Formula  Symmetry  System  Theory  Remark  Result
gaseous Mn(OAc)  -  name: (acetato)manganese  B2GP-PLYP-D3(BJ)//ωB97X-D3(BJ)  not checked against measurements  IE_v 7.24 eV; adiabatic ionization energy (AIE) 7.03 eV; vertical electron affinity (VEA) 0.64 eV; adiabatic electron affinity E_ea 0.80 eV; VDE of the anion 1.15 eV
dissociative attachment process e + TaFCl → F + TaCl⁻ in the gas phase  -  -  B2GP-PLYP-D3(BJ)//ωB97X-D3(BJ)  not checked against measurements; includes a large, rough spin-orbit shift; a ground state's spin is unsure  E_th (thermochemical, 0 K) 5.51 eV
polar orthorhombic (Pca21) Hf0.5Zr0.5O2 with Lu on 18.8% of the cation sites and compensating vacancies on 4.69% of the O sites  -  stress-free, one quasi-random Hf13Zr13Lu6O61 cell  r2SCAN+rVV10  the polar phase is strongly distorted  effective coordination number (ECN) of O 3.4; mean bond distance of O to its bonded neighbours 2.149 Å
tungsten carbide WC  P6̄m2  Cu diffusion via vacancies, on C's site, paired with a vacancy of C  RPBE on r2SCAN geometries  not checked against measurements; activation energies built on it missed their lab check  migration energy in the (001) plane 2.50 eV; upper bound on the migration barrier for three-dimensional diffusion 4.98 eV; highest transition-state energy among the impurity hops, referenced to the ground-state impurity–vacancy complex 0.59 eV
β-Si3N4(10-10) with 4.5 NH2 and 4.5 NH per nm²  -  band of the rock of NH2 bonded to Si (6 modes per cell), 1.3 nm² cell  rev-vdW-DF2  not checked against measurements  surface-normal component of the infrared intensity per cell 1.0 km/mol
CH3CCH adsorbed on Mo(111)  -  -  RPBE//rev-vdW-DF2  the same calculation in rev-vdW-DF2 missed its lab check  adsorbate binding energy (negative = attractive) -2.04 eV; formation energy relative to CH₄(g) and H₂(g) 2.93 eV
amorphous hydrogenated silicon carbide (a-SiC:H) containing 42 at.% hydrogen (Si₄₀C₄₄H₆₀ model)  -  reaction Si-C + H2 → Si-H + H-C of one molecule with one Si-C bond, at one 1.97 Å bond picked for a low transition state, with the attacked Si bonded to 3 C and 1 Si, and the leaving C to 2 H and 2 Si at angles of 103°, 110° and 130° to the bond  rev-vdW-DF2 on r2SCAN+rVV10 geometries  not checked against measurements; the glass is a bond-switching model  energy of the molecular precursor state relative to the gas-phase molecule plus the empty glass 0.79 eV
octamethylcyclotetrasiloxane adsorbed on hydroxylated α-Al2O3(0001), with 15.3 bridging OH per nm²  -  coverage 0.73 per nm², intact  r2SCAN+rVV10  not checked against measurements  electronic adsorption energy ΔE_ads, exothermic negative -1.05 eV
N vacancy close to the Si₃N₄/GaN interface for the two polar orientations of GaN  -  1.4 Å into the amorphous Si3N4 from interface 2, the N face, (000-1), of GaN against Si3N4, total charge +2, reaction: H in the N vacancy → the vacancy + H on a nearby anion  HSE06  one path at one site in one model; not checked against measurements  E_TS − E_IS 1.04 eV; E_a,rev 2.66 eV; reaction energy (negative = exothermic) -1.62 eV
the reaction Ru(chd)* → Ru* + chd* on Ru/Si-terminated CsCl-type RuSi(110)  -  chd: 1,3-cyclohexadiene  RPBE//rev-vdW-DF2  only an estimate, as no saddle converged  energy barrier for the surface reaction from the adsorbed initial state 2.36 eV
the gas-phase ion-pair formation e⁻ + WBr6 → WBr5⁺ + Br⁻ + e⁻  -  -  PBE0-D3(BJ)//ωB97X-D3(BJ)  not checked against measurements  E_th (thermochemical, 0 K) 6.40 eV
bare W(110) slab  -  reaction HfCpCl3 → Hf(C5H5)Cl2* + Cl* (HfCpCl3 = trichloro(cyclopentadienyl)hafnium) at a full inhibitor layer of aniline (bound by aniline → C6H6N* + ½ H2; 2.0 per nm²), 1.48 nm² cell, gas at 10 Pa  transition-state theory on r2SCAN+rVV10  not checked against measurements; from a constrained structure, not a true saddle; the product can fall back, so it assumes a further step that takes 1 s; with estimated vibrations  log10 of the net rate per site in s⁻¹ at 150 °C, ignoring competing reactions -1.5; log10 of the net rate per site in s⁻¹ at 250 °C, ignoring competing reactions -4.1; log10 of the net rate per site in s⁻¹ at 350 °C, ignoring competing reactions -5.8
titanium germanide Ti₅Ge₃  P6₃/mcm  r2SCAN structure  PBEsol + Boltzmann transport with a constant mean free path  not checked against measurements  three-axis average of the transverse orbital MR at a field-mean free path product of 100 T nm 1.3 %; three-axis average of the transverse orbital MR at a field-mean free path product of 1000 T nm 34 %; longitudinal Lorentz-force magnetoresistance Δρ/ρ_0 (three-axis mean, B × mean free path = 100 T nm) 0.39 %; longitudinal Lorentz-force magnetoresistance Δρ/ρ_0 (three-axis mean, B × mean free path = 1000 T nm) 9.5 %
native oxide of Co metal (wurtzite CoO(0001) model, 5.7 bridging OH groups per nm²)  -  reaction [C5H7O2]* + Hf(NMe2)4 → NMe2* + [C5H7O2]Hf(NMe2)3* (Hf(NMe2)4 = tetrakis(dimethylamido)hafnium) at a full inhibitor layer of acetylacetone (enol) (bound by Hacac + OH* → C5H7O2* + H2O; 2.8 per nm²), 1.40 nm² cell, gas at 10 Pa  transition-state theory on HSE06-D3(BJ)//r2SCAN+rVV10  not checked against measurements; a higher saddle may lie on the way; an unconfirmed saddle; other bonds change too; with estimated vibrations  log10(k/s⁻¹) from the adsorbed state at 250 °C -23.2
(100)-oriented orthorhombic Hf₀.₅Zr₀.₅O₂ on amorphous SiO₂  -  O atom (bonded to 1 Si at 1.63 Å, 1 Hf at 2.17 Å and 1 Zr at 2.18 Å; 0.1 Å into the amorphous SiO2 from the interface) in a stack  PBEsol ΔSCF on HSE06 geometries  atoms' shifts narrowly missed their lab check; one small model of the interface; the alloy is an ordered stand-in; includes this model's interface dipole  O 1s BE shift (vs. mean line inside orthorhombic Hf₀.₅Zr₀.₅O₂) 0.42 eV; initial-state part of the O 1s shift (relative to the mean line inside the orthorhombic Hf0.5Zr0.5O2) -0.27 eV; final-state (screening) part of the O 1s shift (relative to the mean line inside the orthorhombic Hf0.5Zr0.5O2) 0.69 eV
isolated Au atom on a single WSe₂ layer  -  unreacted with the surface  rev-vdW-DF2  the same calculation in r2SCAN+rVV10 missed its lab check  −E_ads, relative to the free atom (positive for stable adsorption) 0.86 eV